Calculated properties

Q: What does LAK give for tetragonal yttrium dicarbide (remark: not checked against measurements)?
A: The Fermi surface area summed over both spins is 28.6 Å⁻², the mean Fermi velocity is 10.5 ×10⁵ m/s and the density of states at the Fermi level is 0.248 states/(eV atom).

Q: What does DFT-HSE06 give for hexagonal Re$_3$N (P-6m2) (remark: not checked against measurements)?
A: The Fermi surface area summed over both spins is 35.1 Å⁻², the mean Fermi velocity is 7.86 ×10⁵ m/s and the density of states at the Fermi level is 0.349 states/(eV atom).

Q: What does TASK give for orthorhombic nickel monoboride (Cmcm) (remark: not checked against measurements)?
A: The Fermi surface area summed over both spins is 28.8 Å⁻², the mean Fermi velocity is 6.07 ×10⁵ m/s and the density of states at the Fermi level is 0.251 states/(eV atom).

Task: estimate the r2SCAN + spin-orbit coupling result for orthorhombic platinum silicide (Pnma) (remark: not checked against measurements; the lattice has imaginary phonons at 295 K in one or more functionals).
Answer: Fermi surface area summed over both spins 17.6 Å⁻², mean Fermi velocity 7.75 ×10⁵ m/s and density of states at the Fermi level 0.230 states/(eV atom)

Task: estimate the DFT-PBEsol result for D022 vanadium trialuminide (D0_22 structure) (remark: not checked against measurements).
Answer: Fermi surface area summed over both spins 4.44 Å⁻², mean Fermi velocity 2.57 ×10⁵ m/s and density of states at the Fermi level 0.248 states/(eV atom)

Task: estimate the DFT-r2SCAN result for cubic AuIn$_2$ (Fm-3m) (remark: not checked against measurements).
Answer: Fermi surface area summed over both spins 27.5 Å⁻², mean Fermi velocity 13.0 ×10⁵ m/s and density of states at the Fermi level 0.332 states/(eV atom)

Q: What does RPBE give for Zr2Al (I4/mcm) (remark: not checked against measurements)?
A: The Fermi surface area summed over both spins is 24.5 Å⁻², the mean Fermi velocity is 3.32 ×10⁵ m/s and the density of states at the Fermi level is 1.08 states/(eV atom).

Task: estimate the DFT-PBEsol result for cubic LiRhAl$_2$ (Fm-3m) (remark: not checked against measurements).
Answer: Fermi surface area summed over both spins 36.7 Å⁻², mean Fermi velocity 8.79 ×10⁵ m/s and density of states at the Fermi level 0.366 states/(eV atom)

Q: What does DFT-PBEsol give for PdIn (Pm-3m) (remark: not checked against measurements)?
A: The Fermi surface area summed over both spins is 34.5 Å⁻², the mean Fermi velocity is 11.0 ×10⁵ m/s and the density of states at the Fermi level is 0.341 states/(eV atom).

Task: estimate the TASK result for CrB-type yttrium monosilicide (remark: not checked against measurements).
Answer: Fermi surface area summed over both spins 16.8 Å⁻², mean Fermi velocity 5.73 ×10⁵ m/s and density of states at the Fermi level 0.419 states/(eV atom)

Q: What does LAK give for L12 TaRh$_3$ (remark: not checked against measurements)?
A: The Fermi surface area summed over both spins is 29.9 Å⁻², the mean Fermi velocity is 6.52 ×10⁵ m/s and the density of states at the Fermi level is 0.450 states/(eV atom).

Q: What does TASK give for tetragonal Os$_2$Al$_3$ (I4/mmm) (remark: not checked against measurements)?
A: The Fermi surface area summed over both spins is 18.8 Å⁻², the mean Fermi velocity is 6.80 ×10⁵ m/s and the density of states at the Fermi level is 0.268 states/(eV atom).

Q: What does r2SCAN + spin-orbit coupling give for orthorhombic Al$_6$Re (Cmcm) (remark: not checked against measurements)?
A: The Fermi surface area summed over both spins is 10.5 Å⁻², the mean Fermi velocity is 5.87 ×10⁵ m/s and the density of states at the Fermi level is 0.202 states/(eV atom).

Q: What does RPBE give for MnP-type palladium monosilicide (remark: not checked against measurements)?
A: The Fermi surface area summed over both spins is 21.8 Å⁻², the mean Fermi velocity is 7.68 ×10⁵ m/s and the density of states at the Fermi level is 0.280 states/(eV atom).

Q: What does LAK give for cubic PdAl$_2$ (Fm-3m) (remark: not checked against measurements)?
A: The Fermi surface area summed over both spins is 39.0 Å⁻², the mean Fermi velocity is 11.8 ×10⁵ m/s and the density of states at the Fermi level is 0.364 states/(eV atom).

Task: estimate the DFT-PBEsol result for orthorhombic scandium monogermanide (Cmcm) (remark: not checked against measurements).
Answer: Fermi surface area summed over both spins 19.8 Å⁻², mean Fermi velocity 4.81 ×10⁵ m/s and density of states at the Fermi level 0.498 states/(eV atom)

Q: What does r2SCAN + spin-orbit coupling give for Nb3Be2 (P4/mbm) (remark: not checked against measurements)?
A: The Fermi surface area summed over both spins is 32.2 Å⁻², the mean Fermi velocity is 3.80 ×10⁵ m/s and the density of states at the Fermi level is 0.828 states/(eV atom).

Task: estimate the LAK result for L12 NbZn3 (Pm-3m) (remark: not checked against measurements).
Answer: Fermi surface area summed over both spins 20.2 Å⁻², mean Fermi velocity 6.56 ×10⁵ m/s and density of states at the Fermi level 0.316 states/(eV atom)

Task: estimate the r2SCAN + spin-orbit coupling result for Ni3Sn-type MoRh$_3$ (remark: not checked against measurements).
Answer: Fermi surface area summed over both spins 33.5 Å⁻², mean Fermi velocity 4.31 ×10⁵ m/s and density of states at the Fermi level 0.830 states/(eV atom)

Q: What does LAK give for B2 IrAl (Pm-3m) (remark: not checked against measurements)?
A: The Fermi surface area summed over both spins is 11.5 Å⁻², the mean Fermi velocity is 9.11 ×10⁵ m/s and the density of states at the Fermi level is 0.176 states/(eV atom).

Q: What does DFT-r2SCAN give for RhBe (Pm-3m) (remark: not checked against measurements)?
A: The Fermi surface area summed over both spins is 55.8 Å⁻², the mean Fermi velocity is 8.68 ×10⁵ m/s and the density of states at the Fermi level is 0.628 states/(eV atom).

Task: estimate the DFT-HSE06 result for cubic YSn$_3$ (remark: not checked against measurements).
Answer: Fermi surface area summed over both spins 33.5 Å⁻², mean Fermi velocity 11.8 ×10⁵ m/s and density of states at the Fermi level 0.506 states/(eV atom)

Task: estimate the r2SCAN + spin-orbit coupling result for trigonal Pt$_2$Al$_3$ (P-3m1) (remark: not checked against measurements).
Answer: Fermi surface area summed over both spins 17.2 Å⁻², mean Fermi velocity 10.2 ×10⁵ m/s and density of states at the Fermi level 0.169 states/(eV atom)

Task: estimate the DFT-PBEsol result for hcp Ca (P63/mmc) (remark: not checked against measurements).
Answer: Fermi surface area summed over both spins 14.4 Å⁻², mean Fermi velocity 4.53 ×10⁵ m/s and density of states at the Fermi level 0.911 states/(eV atom)

Task: estimate the DFT-r2SCAN result for rutile-type iridium oxide (remark: not checked against measurements).
Answer: Fermi surface area summed over both spins 25.6 Å⁻², mean Fermi velocity 3.74 ×10⁵ m/s and density of states at the Fermi level 0.469 states/(eV atom)

Q: What does LAK give for RhB (P63/mmc) (remark: not checked against measurements)?
A: The Fermi surface area summed over both spins is 16.4 Å⁻², the mean Fermi velocity is 8.67 ×10⁵ m/s and the density of states at the Fermi level is 0.125 states/(eV atom).

Task: estimate the TASK result for beta1-Cu$_3$Al (remark: not checked against measurements; the lattice has imaginary phonons at 295 K in one or more functionals).
Answer: Fermi surface area summed over both spins 42.3 Å⁻², mean Fermi velocity 13.2 ×10⁵ m/s and density of states at the Fermi level 0.240 states/(eV atom)

Task: estimate the LAK result for tetragonal magnesium (I4/mmm) (remark: not checked against measurements; the lattice has imaginary phonons at 295 K in one or more functionals).
Answer: Fermi surface area summed over both spins 37.1 Å⁻², mean Fermi velocity 13.1 ×10⁵ m/s and density of states at the Fermi level 0.417 states/(eV atom)

Task: estimate the RPBE result for hexagonal NbRh$_3$ (P6$_3$/mmc) (remark: not checked against measurements).
Answer: Fermi surface area summed over both spins 32.6 Å⁻², mean Fermi velocity 5.00 ×10⁵ m/s and density of states at the Fermi level 0.662 states/(eV atom)

Task: estimate the RPBE result for L21 AgAuZn$_2$ (remark: not checked against measurements).
Answer: Fermi surface area summed over both spins 34.6 Å⁻², mean Fermi velocity 14.1 ×10⁵ m/s and density of states at the Fermi level 0.256 states/(eV atom)

Q: What does LAK give for AuCu3-type YIn3 (Pm-3m) (remark: not checked against measurements)?
A: The Fermi surface area summed over both spins is 26.2 Å⁻², the mean Fermi velocity is 9.78 ×10⁵ m/s and the density of states at the Fermi level is 0.473 states/(eV atom).

Task: estimate the RPBE result for C49 HfSi2 (Cmcm) (remark: not checked against measurements).
Answer: Fermi surface area summed over both spins 14.3 Å⁻², mean Fermi velocity 6.61 ×10⁵ m/s and density of states at the Fermi level 0.243 states/(eV atom)